Computed values

According to r2SCAN-D4//ωB97X-D3(BJ), the gas-phase dissociative electron attachment e⁻ + PCl → P + Cl⁻ (remark: not checked against measurements) has a thermochemical reaction threshold ΔE(0 K) of -0.07 eV.
According to r2SCAN molecular dynamics, the recoil ejection of O from the surface of bare amorphous InGaZnO4 (kick along the outward normal to the O atom, which has 1 O-In and 1 O-Ga bonds to the surface and is outermost, 1.16 nm² cell at 0 K) (remark: not checked against measurements; a learned potential made the glass) has an estimated residual outward kinetic energy of O after escape, for a recoil energy of 6.035 eV of 0.20 eV and an estimated residual outward kinetic energy of O after escape, for a recoil energy of 8.094 eV of 2.34 eV.
At the harmonic transition-state theory on optB88-vdW//rev-vdW-DF2 level, the reaction Ru(cyclo[CH2CHCHCHCHCH])(cymene)* → Ru(cymene)* + cyclo[CH2CHCHCHCHCH]* on Ru(0001) (cymene: p-cymene) (remark: the same calculation in rev-vdW-DF2 missed its lab check on barriers; the barrier may be far too high, as the path may not begin at the reactant's lowest pose; no saddle, as the path falls straight to the products) shows a log10(k$_{f}$/s⁻¹) at 200 °C of 3.6, a log10(k$_{f}$/s⁻¹) at 300 °C of 5.3, a log10(k$_{f}$/s⁻¹) at 400 °C of 6.5 and a base-10 logarithm of the per-site reverse rate constant in s⁻¹ at 300 °C and unit coverages of -2.6.
According to r²SCAN, an O vacancy with added F near the interface of amorphous Al2O3 on amorphous In3GaZn2O8 (6.7 Å into the amorphous In3GaZn2O8 from interface 2) (remark: one site in one model; the defect moves or rebonds away from this site; a lower structure may be missing; not checked against measurements) has a fluorine binding energy with respect to interstitial F 5.9 Å into amorphous In$_{3}$GaZn$_{2}$O$_{8}$ (positive = bound), Fermi level at the valence-band maximum of amorphous In$_{3}$GaZn$_{2}$O$_{8}$ of -0.25 eV, a F binding energy relative to interstitial F 5.9 Å into a-In$_{3}$GaZn$_{2}$O$_{8}$, positive if bound, E$_{F}$ at midgap of a-In$_{3}$GaZn$_{2}$O$_{8}$ of -0.25 eV and a fluorine binding energy with respect to interstitial F 5.9 Å into amorphous In$_{3}$GaZn$_{2}$O$_{8}$ (positive = bound), Fermi level at the conduction-band minimum of amorphous In$_{3}$GaZn$_{2}$O$_{8}$ of -0.25 eV.
According to harmonic transition-state theory on optB88-vdW//rev-vdW-DF2, the MoO$_{2}$Br$_{2}$ + Al → MoO$_{2}$Br + AlBr reaction with all species adsorbed on Mo(321) (remark: the same calculation in rev-vdW-DF2 missed its lab check on barriers; the barrier may be too low, as DFT didn't follow the whole path) has a 200 °C forward rate constant per site at unit coverages, log10(k/s⁻¹) of 5.8, a 300 °C forward rate constant per site at unit coverages, log10(k/s⁻¹) of 7.0, a 400 °C forward rate constant per site at unit coverages, log10(k/s⁻¹) of 7.9 and a base-10 logarithm of the per-site reverse rate constant in s⁻¹ at 300 °C and unit coverages of 5.3.
According to HISS, an O vacancy near the interface of amorphous HfO2 on amorphous InGaZn4O7 (6.7 Å into the amorphous InGaZn4O7 from interface 1, at a site bonded to 2 Ga + 1 Zn, Fermi level at the VBM of amorphous InGaZn4O7, against O2 molecules) (remark: one site in one model; not checked against measurements) has a defect formation energy E$_{f}$ for q = +1 of 1.69 eV and a defect formation energy E$_{f}$ for q = 0 of 4.04 eV.
At the rev-vdW-DF2//r2SCAN+rVV10 level, the reaction Si-H* + MoO2Cl2 → Si-(MoO2Cl2·H)* on Si(100)(2×1) saturated with one OH/H pair per dimer (all OH on one side of the row) (1.18 nm² cell) (remark: not checked against measurements) shows an energy of the adsorbed products relative to the separated reactants of -0.70 eV.
At the r2SCAN+rVV10 level, an SnS-type monolayer of GeS (at -2% strain along the zigzag axis with the other axis held, uniform polarization reversal at fixed lattice, s is the path length over all atoms) (remark: not checked against measurements; the gap closes away from the polar form, so it's sensitive to the k-mesh) shows an E(s = 0.21 Å) − E$_{initial}$ of 101.9 meV per 4-atom cell, an E(s = 0.42 Å) − E$_{initial}$ of 399.5 meV per 4-atom cell, an E(s = 0.67 Å) − E$_{initial}$ of 623.0 meV per 4-atom cell, an E(s = 1.1 Å) − E$_{initial}$ of 302.9 meV per 4-atom cell and an E(s = 1.45 Å) − E$_{initial}$ of 261.5 meV per 4-atom cell.
At the optB88-vdW//rev-vdW-DF2 level, CH$_{2}$C adsorbed on the Si-terminated (10$\bar{1}$1) surface of hexagonal MoSi$_{2}$ (remark: the same calculation in rev-vdW-DF2 missed its lab check) shows a ΔE$_{form}$ (ref. CH$_{4}$(g) and H$_{2}$(g)) of 1.90 eV.
According to r2SCAN with HSE06 band edges, Ta on Y's site in YAG (Y3Al5O12) (Ia-3d) (remark: the carriers may be the host's own; a charge may not be stable) has a minimum stable charge q$_{min}$ of -1 e.
According to r²SCAN, a Hf atom (bonded to 5 O at 2.09 to 2.20 Å and 1 B at 2.36 Å; bonded to the added B; 2.7 Å into the orthorhombic Hf0.5Zr0.5O2 from the electrode's outer plane that the polarization points towards) at interstitial B (1.6 Å into the orthorhombic Hf0.5Zr0.5O2 from the electrode's outer plane that the polarization points towards) in a stack of orthorhombic Hf$_{0.5}$Zr$_{0.5}$O$_{2}$ slab between the (111) surfaces of two TiN electrodes, with a further 5.6 O atoms per square nanometre (remark: one small model of the interface; the oxide has a head-to-head domain wall; includes a wider rearrangement of the stack; atoms move off their sites) has a ground-state net Bader charge on the hafnium atom of 2.37 e and a change in the atom's electron count on creating its core hole, for bands within about 1 eV of the Fermi level of 0.64.
According to LAK on r2SCAN geometries, an O atom (bonded to 3 In and 1 Zn; 3.38 Å from the defect) at interstitial H (charge -1; as H on metal; nearest metals Zn at 1.7 Å, In at 1.8 Å, Zn at 3.0 Å, In at 3.2 Å and In at 3.3 Å) in amorphous In-Zn-O with In:Zn = 2:1 (remark: such values missed their lab check; a learned potential made the glass; usually not the lowest form at this charge) has a ¹⁷O QCC (C_Q) of 2.96 MHz.
According to r2SCAN+rVV10, the reaction EtOH → OEt* + H* (by O-H scission, opening one of the surface's Si-O bonds; EtOH = ethanol) on amorphous SiO2 with 4.1 OH per nm² (1.45 nm² cell) (remark: this method missed its lab check on barriers; a lower path may exist; one patch of a glass that a learned potential made; the slab has a lower form) has a reaction barrier from the adsorbed state of 1.39 eV and a saddle-point energy relative to the isolated reactants of 0.39 eV.
At the r2SCAN molecular dynamics level, the C PKA in carbon (#227) (bonded to 4 C, 184-atom cell at 0 K, kicked about 3° off [100], 52° from pointing at a bonded neighbour, on a line that passes 0.2 Å from the C atom 3.5 Å ahead) (remark: not checked against measurements; run without spin, though a magnetic state lies lower) shows a stored energy of the relaxed damage for a recoil energy of 32.6 eV of 18.74 eV.
At the r2SCAN+rVV10 level, the etch step *HfCl + HCl(g) → *HfCl-Cl + H (on 1 O) (HCl splitting its H-Cl bond; once the site has reacted with 1 HCl) on bare monoclinic HfO2(001) (1.06 nm² cell) (remark: not checked against measurements; the surface is metastable, as it has a lower form) shows an energy barrier from the adsorbed state of 0.05 eV, a ΔE$_{TS}$ (relative to the separated reactants) of -0.25 eV, an activation energy of the reverse reaction of 0.87 eV and an effective barrier, defined as the largest rise from any state to a later state of 0.05 eV.
According to HSE06 on r2SCAN geometries, an O atom (bonded to 1 In and 3 Zn; 3.89 Å from the defect) at an O vacancy (charge +2; the missing O was bonded to 2 In and 2 Zn; nearest metals In at 2.5 Å, Zn at 2.6 Å, Zn at 2.6 Å, Zn at 2.6 Å and In at 2.7 Å) in amorphous In-Ga-Zn-O (In:Ga:Zn = 5:1:6) (remark: such values missed their lab check; a learned potential made the glass) has a ¹⁷O QCC (C_Q) of 2.70 MHz.